* LaPb2TaO6 (space group Amm2): SevenNet-l3i5 (machine-learned potential) lowest zone-center optical phonon frequency (negative if imaginary) 10.40 cm⁻¹
* RhRu2Ni (space group P3m1): PBE electronic density of states near the Fermi level (within about 0.2 eV) 1.258 states/eV per atom, average band velocity magnitude at EF 3.264 10⁵ m/s, polarization-averaged intraband plasma energy 6.270 eV, Drude plasma frequency for light polarized in the basal plane 6.505 eV, c-axis Drude plasma frequency 5.770 eV, ⟨ρλ⟩ (orientational average) 5.678 10⁻¹⁶ Ω m²
* MoIrSiGe (space group Pmm2, #25), at 6 GPa: PBE V/N 14 Å³/atom
* In4SbAs2P (space group P-42m, #111): PET-OMAD-S+D3(BJ) (machine-learned potential) V/N 28 Å³/atom
* ZrHfSi4 (space group F222, #22): revPBE (remark: doubtful: it includes the strain energy of another functional's geometry) enthalpy of formation -0.5 eV per atom
* ScInGa2O6 (space group P3m1, #156), -0.5% biaxial strain in the (0001) plane: PBEsol (remark: doubtful) reciprocal of the direction-averaged inverse hole effective mass 1.159 m0
* NaCuH2S2 (space group Pccm, #49): PBE calculated density 2.471 g/cm3, nearest-neighbor distance averaged over all atoms 1.778 Å, cell parameter a 4.847 Å, b lattice parameter 6.537 Å, unit cell dimension c 6.477 Å, average Cu-site bond length (8 nearest neighbors) 2.710 Å
* Mg2Sn3O5 (space group R3m, #160): rSCAN (remark: doubtful: it includes the strain energy of another functional's geometry) enthalpy of formation -1.7 eV per atom